| Compound | Space group | Case | Theory | Remark | Result |
|---|---|---|---|---|---|
| alpha-aluminium oxide | R-3c, No. 167 | aluminum-site tantalum, charge state 0, 2 unpaired spins, defect concentration 1e20 cm⁻³ | PBEsol (partly with r²SCAN force constants) + T-matrix and Boltzmann transport | the same calculation in r2SCAN missed its lab check; leaves out scattering by the defect's spin or reorientation; sensitive to a small gap between the defect's levels | mean phonon-defect scattering rate from the mass change alone (2 THz) 4.8 ns⁻¹; mean phonon-defect scattering rate from the mass change alone (3 THz) 83 ns⁻¹; mean phonon-defect scattering rate from the mass change alone (4 THz) 510 ns⁻¹; mean phonon-defect scattering rate from the mass change alone (6 THz) 77 ns⁻¹; mean phonon-defect scattering rate from the mass change alone (8 THz) 67 ns⁻¹; mean phonon-defect scattering rate from the mass change alone (12 THz) 39 ns⁻¹ |
| cubic boron monoarsenide | - | boron-site nickel, 1E20 defects/cc, defect charge +1, free-carrier scattering off | r²SCAN + T-matrix and Boltzmann transport | this method missed its lab check on dopants that give free carriers; rough, as its electronic state depends on the k-points | mean phonon-defect scattering rate from the mass change alone (1.5 THz) 0.10 ns⁻¹; mean phonon-defect scattering rate from the mass change alone (2 THz) 0.36 ns⁻¹; mean phonon-defect scattering rate from the mass change alone (3 THz) 2.8 ns⁻¹; mean phonon-defect scattering rate from the mass change alone (4 THz) 20 ns⁻¹; mean phonon-defect scattering rate from the mass change alone (6 THz) 18 ns⁻¹; mean phonon-defect scattering rate from the mass change alone (8 THz) 8.5 ns⁻¹ |
| monoclinic hafnium dioxide | - | oxygen-site arsenic, O site with CN = 3, charge q = +5, As off-site after optimization, akin to a close interstitial–vacancy pair, carrier scattering excluded, defect conc. 1E20/cm³ | PBEsol (partly with r²SCAN force constants) + T-matrix and Boltzmann transport | the same calculation in r2SCAN missed its lab check on dopants that give free carriers; the host's anharmonic force constants fit less well than usual | mean phonon-defect scattering rate from the mass change alone (1.5 THz) 0.19 ns⁻¹; mean phonon-defect scattering rate from the mass change alone (2 THz) 0.82 ns⁻¹; mean phonon-defect scattering rate from the mass change alone (3 THz) 21 ns⁻¹; mean phonon-defect scattering rate from the mass change alone (4 THz) 13 ns⁻¹; mean phonon-defect scattering rate from the mass change alone (6 THz) 26 ns⁻¹; mean phonon-defect scattering rate from the mass change alone (8 THz) 45 ns⁻¹ |